{"compound": "MgGa2As2", "space_group": "Cmmm", "method": "PBEsol", "remark": "doubtful", "average DOS within approximately ±0.2 eV of the Fermi level [states/eV per atom]": 0.367}